Simulation summary

compound  space group  system  theory  remark  result  experimental value
Na$_{2}$MgGeTe$_{4}$  I$\bar{4}$  -  DFT-r2SCAN  doubtful: it relaxed to a cell whose proportions differ from the given one's by over 8%  volume 35.2 Å³/atom  -
TaNi$_{5}$  P$\bar{6}$2m  -3% axial strain in the [0001] direction  DFT-HSE06  -  calculated band gap 0.00 eV  -
CsRbTe  F$\bar{4}$3m  -  WC  -  mean electron mass 0.31 m_e  -
Ca4SnPbTe6  C2/m  -  r2SCAN+rVV10  doubtful: it includes the strain energy of another functional's geometry  energy of formation -1.39 eV/atom  -
In$_{2}$AlN$_{3}$  P$\bar{3}$m1  +2.4% biaxial strain parallel to (0001)  DFT-PBEsol  without LO-TO splitting  top optical phonon 573 cm-1  -
CuAl2  Cmmm  -  PET-OMat-S (machine-learned potential)  -  energy of formation -0.06 eV/atom  CuAl2 (θ, I4/mcm): formation enthalpy = -40.2 kJ/mol
Ti$_{3}$PtCo$_{2}$  P4/mmm  -  DFT-r2SCAN  -  net moment 0.28 μB/atom  -
Pb$_{6}$S$_{5}$  C2/m  +1% biaxial strain parallel to (001)  DFT-PBEsol  -  density of states within about 0.4 eV of the Fermi level 0.206 states/eV per atom; energy relative to the unstrained cell 0.696 meV/atom; mean in-plane stress, positive in tension 0.409 GPa  -
ε-Fe  -  -  PET-OMat-S (machine-learned potential)  -  lowest optical phonon at the zone centre (negative if imaginary) 253.9 cm⁻¹  -
Sc$_{2}$RuZn$_{2}$  I4/mmm  -  DFT-PBEsol  -  bulk modulus 106 GPa  -
Mn$_{2}$NiSi  P4/mmm  -  PET-OMat-S (machine-learned potential)  -  shear modulus (Hill average) 88.84 GPa; Young's modulus (Hill average) 225.2 GPa; Poisson's ratio (Hill average) 0.267  -
AuPO$_{4}$  I$\bar{4}$  -  DFT-r2SCAN  -  density 6.489 g/cm³; mean distance to the nearest neighbour 1.619 Å; lattice constant a 5.919 Å; mean distance from the P site to its 4 nearest neighbours 1.543 Å  -
Ba$_{2}$MoO$_{4}$  I4/mmm  -  MN15-L  -  calculated band gap 0.00 eV  -
KRbLaAsSe$_{4}$  P2/m  -  DFT-HSE06  -  calculated band gap 1.77 eV  -
AgAl3Bi2Te2  P-4m2  -  PET-MAD-S 1.6 (machine-learned potential)  -  shear modulus (Hill average) 19.83 GPa; Young's modulus (Hill average) 51.82 GPa; elastic constant C11 75.66 GPa; elastic constant C12 20.86 GPa; elastic constant C13 36.10 GPa; elastic constant C33 64.56 GPa  -
WVTe$_{4}$  Amm2  -  rVV10  -  net moment 0.16 μB/atom  -
La$_{2}$YTi  Pmmm  -  AM05  -  energy of formation 0.21 eV/atom  -
Ge3Si11  R3m  -  DFT-r2SCAN  -  mean electron mass 0.26 m_e  -
BaCd2P2  P-3m1  -  DFT-PBEsol  -  lowest optical phonon at the zone centre (negative if imaginary) 67.45 cm⁻¹  -
InGaZnO$_{4}$  R3m  -2% biaxial strain parallel to (0001)  vdW-DF-C09  -  energy relative to the unstrained cell 8.071 meV/atom; mean in-plane stress, positive in tension -5.728 GPa  -
RhAg$_{4}$  I4/m  -  DFT-HSE06  -  bulk modulus 113 GPa  -
TiOsCoGa  F$\bar{4}$3m  -  DFT (LDA)  -  volume 12.8 Å³/atom  -
Mn$_{3}$ZnC  Pm$\bar{3}$m  -  DFT-r2SCAN  doubtful: two programs disagree under PBEsol  density of states within about 0.4 eV of the Fermi level 0.398 states/eV per atom  -
BiInSb$_{2}$Te$_{6}$  Imm2  -  DFT-PBEsol  without LO-TO splitting  top optical phonon 138 cm-1  -